GGA-PBE predicts that TaSn2S3Se3 [No. 156] (remark: doubtful: it includes the strain energy of another functional's geometry) has an enthalpy of formation of -0.4 eV atom⁻¹.